Simulation summary

| compound | space group | theory | bulk modulus [GPa] |
|---|---|---|---|
| thallium antimony ditelluride | R3m, No. 160 | DFT (r2SCAN) | 30 |